## a free-standing (112) film of 8 cation layers cut from tetragonal (P42/nmc) HfO2, indexed on a 3.6 × 3.6 × 5.2 Å cell, bare
r²SCAN+rVV10 results
remark: this method missed its lab check; it may have no barrier to the lower form; only metastable
percentage change from bulk in the separation of cation layers 1 and 2 (labelled from the surface whose vacuum level is higher): -24.0 %
percentage change from bulk in the separation of cation layers 2 and 3 (labelled from the surface whose vacuum level is higher): 14.9 %
percentage change from bulk in the separation of cation layers 3 and 4 (labelled from the surface whose vacuum level is higher): -7.1 %
percentage change from bulk in the separation of cation layers 4 and 5 (labelled from the surface whose vacuum level is higher): 4.4 %
percentage change from bulk in the separation of cation layers 5 and 6 (labelled from the surface whose vacuum level is higher): -7.2 %
percentage change from bulk in the separation of cation layers 6 and 7 (labelled from the surface whose vacuum level is higher): 15.1 %

## 4H-SiC, Rh substitutional on Si (Rh_Si), 4H polytype, Si(h) site, q = +1, no phonon-carrier scattering, defect concentration 1×10²⁰ cm⁻³, directionally averaged
PBEsol (partly with r²SCAN force constants) + T-matrix and Boltzmann transport results
remark: the same calculation in r2SCAN missed its lab check on dopants that give free carriers; the defect's scattering is probably a little low; from a small supercell, whose images affect the defect strongly
phonon thermal conductivity at 200 K: 250 W/m-K
phonon thermal conductivity at 400 K: 122 W/m-K
phonon thermal conductivity at 600 K: 84.8 W/m-K

## reaction [Sn(OH)₆]²⁻ + H₄SiO₄ ⇌ [Sn(H₃SiO₄)(OH)₅]²⁻ + H₂O in aqueous solution, ligand, in any protonation state: silicate
ωB97M-V/SMD//B3LYP-D4 with 12 explicit outer waters plus a DLPNO-CCSD(T) correction found without them results
remark: not checked against measurements, and ωB97M-V/SMD's mean absolute error on binding constants is 1.8 log units
logarithmic equilibrium constant log K at 25 °C: 4.5

## the aqueous equilibrium [Ce(NH2OH)(H2O)7]³⁺ ⇌ [Ce(NH2O)(H2O)6]²⁺ + H2O + H⁺, ligand, in any protonation state: hydroxylamine
r²SCAN-D4/SMD//B3LYP-D4 with 12 explicit outer waters results
remark: the same calculation in ωB97M-V/SMD missed its lab check; the method's mean absolute error on like measurements is 2.6 log units; Ce's f orbital was held fixed, which can move it by several kJ/mol
pK_a at 25 °C: 4.8

## H-saturated Si(100)-(2×1) dimer surface, one H per dimer atom, reaction Si-H* + Hf(NEtMe)4 → Si-Hf(NEtMe)3* + HNEtMe (ligand exchange on a hydrogen-ended surface), A = 1.18 nm² per surface cell
ωB97M-V//r²SCAN+rVV10 results
remark: not checked against measurements; a lower path may exist
overall activation energy, largest rise from any state to a later one, with desorption included: 0.93 eV

## CH₃CH(CH₂)NCHCNC adsorbed on Ni-terminated δ-Ni₂Si(100) (axes b < a < c)
rev-vdW-DF2 results
remark: this method missed its lab check
formation energy (gas-phase references: CH₄, NH₃, H₂): 7.76 eV

## OH-terminated SiO₂(101) (α-cristobalite, single silanols, 4.9 OH nm⁻²), etch step (*O)3SiF + CHF3(g) → (*O)2SiF2 + *OCHF2 (CHF3 breaking the Si-O back bond), simulation cell of 1.63 nm²
rev-vdW-DF2//r²SCAN+rVV10 results
remark: not checked against measurements
reactant adsorption energy (negative if bound): -0.32 eV
ΔE (separated reactants → product): 0.48 eV

## bare (0001) surface of α-Al₂O₃, C atom (in CHO2; bonded to H and 2 O) of reacted HCOOH (split into CHO2 (on Al) and H (on O)), surface coverage 0.73 nm⁻²
r²SCAN ΔSCF on r²SCAN+rVV10 geometries results
remark: not checked against measurements; other products may be lower
initial-state part of the C 1s shift (relative to C bonded to H and 2 O in gaseous HCOOH): -0.67 eV

## gaseous InH2(SMe), name: dihydrido(methanethiolato)indium
binary-encounter-Bethe (BEB) theory on Hartree-Fock orbitals with an ωB97M-V threshold results
remark: not checked against measurements
total electron-impact ionization cross section Q_ion(70 eV): 11.6 Å²
total electron-impact ionization cross section Q_ion(100 eV): 11.1 Å²
total electron-impact ionization cross section Q_ion(200 eV): 8.67 Å²
total electron-impact ionization cross section Q_ion(500 eV): 5.12 Å²
total electron-impact ionization cross section Q_ion(1000 eV): 3.13 Å²

## wurtzite GaN with Zn on 8.33% of the cation sites and Ti on 8.33% of the cation sites, stress-free, one quasi-random Ga40Zn4Ti4N48 cell, lowest unconstrained path found for polarization reversal in 48 formula units
PBEsol results
remark: not checked against measurements
polarization reversal barrier: 97.5 meV per formula unit

## the reaction MoI3* → MoI2* + I* on Mo(111)
rev-vdW-DF2 results
remark: this method missed its lab check
barrier height from the adsorbed reactant to the transition state: 0.34 eV

## bixbyite In2O3 (space group Ia-3), interstitial Pd
r²SCAN with HSE06 band edges results
remark: a further charge may be stable; a lower state may be missing
maximum stable charge state, q_max: 4 e
lowest stable net charge: 0.00 e

## P21/c ZrO₂ with 18.8% of the cations replaced by Sb, charge-balanced by O vacancies at 4.69% site concentration, σ = 0, single SQS configuration, Zr₂₆Sb₆O₆₁
r²SCAN+rVV10 results
mass density ρ: 5.840 g cm⁻³
effective polar phonon frequency: 312 cm^-1

## bare Ru(0001), inhibitor layer of methanethiol (bound by MeSH → CH3S* + ½ H2), 1.57 nm² cell
r²SCAN+rVV10 results
remark: this method missed its lab check on layers' densities and losses
reaction energy per newly adsorbed molecule as the surface density rises from 5.1 to 5.7 molecules/nm²: -1.53 eV
reaction energy per newly adsorbed molecule as the surface density rises from 5.7 to 6.3 molecules/nm²: -1.40 eV
reaction energy per newly adsorbed molecule as the surface density rises from 6.3 to 7 molecules/nm²: -0.52 eV

## an isolated pair of neutral S and La atoms, lowest electronic state found, relative to the separate atoms
scalar-relativistic MP2 results
remark: not checked against measurements
interatomic potential at 0.4 Å: 2898.4 eV
interatomic potential at 0.45 Å: 2105.3 eV
interatomic potential at 0.5 Å: 1575.3 eV
interatomic potential at 0.6 Å: 912.3 eV
interatomic potential at 0.7 Å: 548.7 eV
interatomic potential at 0.8 Å: 354.0 eV

## amorphous In-Ga-Zn oxide (In:Ga:Zn = 5:1:3), In atom (neighbours O at 2.06, 2.15, 2.18, 2.20 and 2.23 Å; nearest metal Zn at 2.95 Å; 3.83 Å from the defect) at interstitial H (charge +1; as a hydroxyl; nearest metals Zn at 2.3 Å, In at 2.6 Å, In at 2.7 Å, In at 2.8 Å and In at 2.9 Å)
LAK ΔSCF on r²SCAN geometries results
remark: not checked against measurements; a learned potential made the glass; without the cell's charged background, about 0.2 eV higher per unit of positive charge
XPS chemical shift ΔE_b of the In 3d level relative to its mean in the defect-free film: -0.12 eV